DFT results

rhombohedral Y2Ga2Se (No. 166), point defect Te_Se, 1 out of 7 by r2SCAN meta-GGA -> lattice constant a 4.122 angstrom, length of lattice vector c 23.05 angstrom, average nearest-neighbor distance at the 6-coordinate dopant site 3.050 angstrom, per-atom volume change ΔV/V0 1.335 %
delta-Al3Ni2 (No. 164), point defect Pb_Al (11-fold site), 1 out of 18 by r2SCAN meta-GGA -> lattice constant a 4.026 angstrom, length of lattice vector c 4.928 angstrom, average nearest-neighbor distance at the 11-coordinate dopant site 2.785 angstrom, per-atom volume change ΔV/V0 2.386 %